First-principles data

Formula, Case, Method, CQ(¹¹B) [MHz], Voronoi spin population of the atom [electrons]
hexagonal BN, "N-site C next to N-site C (C_N–C_N), at the measured lattice, charge +1, spin 1/2, about C2v symmetry, nucleus: B with 3 N at 1.43 to 1.46 Å, 2.92 Å from the atom with the most spin, mean of 2 alike", r²SCAN on HSE06 geometries, 3.81, 0.006